Computed values

1. TiMn2P2 (space group I4/mmm): optPBE-vdW average volume per atom 12.8 Å^3/atom
2. AgAu2CuIn2 (space group P3m1): r²SCAN average volume per atom 18.0 Å^3/atom
3. Pd2Se3 (space group R-3m): HSE06 D(E) averaged from about 0.2 eV below to about 0.2 eV above EF 0.435 states/eV per atom
4. CsCu2P (space group I41/amd): PET-MAD-S 1.6 (machine-learned potential) average volume per atom 29.6 Å^3/atom
5. ScCu7O12 (space group Im-3): MACE-MPA-0 (machine-learned potential) isotropic aggregate VP 6.565 km/s, polycrystalline transverse sound velocity 3.018 km/s, θD from the mean sound velocity 473.9 K
6. MoSbF6 (space group P3): HSE06 (remark: not the ground state; doubtful: it includes the strain energy of another functional's geometry) total energy with respect to the R-3-ordered phase 1.784 meV/atom
7. SnHg2ZnTe4 (space group P-4m2): HSE12 calculated lowest direct band-gap energy E_dir 1.074 eV
8. SrLaAgSe3 (space group C2/m), (010) in-plane biaxial strain of -0.75%: HSE06 maximum first-shell bond length around silver 2.775 Å, out-of-plane strain ε⊥ for the (010) orientation 0.503 %